Computed values

Q: What does r2SCAN meta-GGA give for a (2 1 1)-oriented FeGa4 surface [Im-3m]?
A: The surface energy is 1.10 J/m2.

Task: estimate the r2SCAN meta-GGA result for a (0 1 0)-oriented CsRuIr2As3 surface [C2/m].
Answer: surface energy 0.23 J/m2

Task: estimate the r2SCAN meta-GGA result for the (104) surface of LaIr2Ge2 [P4/nmm].
Answer: surface energy 1.45 J/m2

Task: estimate the r2SCAN meta-GGA result for a (1 3 0)-oriented BaSc3O5 surface [Cmcm].
Answer: surface energy 0.76 J/m2

Task: estimate the r2SCAN meta-GGA result for the (001) surface of MgHf23C12N12 [Pm].
Answer: surface energy 1.70 J/m2

Q: What does DFT (PBEsol) give for a (1 1 2)-oriented BeGa2SiN4 surface [I-4] (remark: may be polar)?
A: The surface energy is 2.56 J/m2.

Task: estimate the DFT (PBEsol) result for a (1 1 0)-oriented CsCl-type RuSi surface [Pm-3m].
Answer: surface energy 1.90 J/m2

Task: estimate the r²SCAN+U result for a (1 0 3)-oriented Sr3Fe2TiO8 surface [P4/mmm].
Answer: surface energy 1.07 J/m2

Task: estimate the r²SCAN+rVV10 result for the (110) surface of half-Heusler HfCoSb [F-43m] (no spin).
Answer: surface energy 2.20 J/m2

Q: What does r²SCAN+rVV10 give for a (1 1 2)-oriented ZnAu2SiS4 surface [P-42c]?
A: The surface energy is 0.40 J/m2.

Q: What does r2SCAN meta-GGA give for the (100) surface of Ir2SnAs4Te [Pnnm]?
A: The surface energy is 0.99 J/m2.

Q: What does r²SCAN+rVV10 give for a (1 1 2)-oriented Sr2MgWO6 surface [I4/m] (remark: perhaps lowered by a distortion)?
A: The surface energy is 1.43 J/m2.